Computed values

formula  space group  method  result
monoclinic Ca3Ge2As4  P2_1/c  r2SCAN meta-GGA  Ge 4s orbital occupancy per atom 1.3; mean energy of the filled germanium 4s states measured from the valence band edge -9.26 eV; Ge 4p orbital occupancy per atom 2.5; As 4s orbital occupancy per atom 1.7; mean energy of the filled arsenic 4s states measured from the valence band edge -10.21 eV; As 4p orbital occupancy per atom 4.3
monoclinic K6HF5  C2/m  r2SCAN meta-GGA  r2SCAN band gap before spin-orbit correction 5.01 eV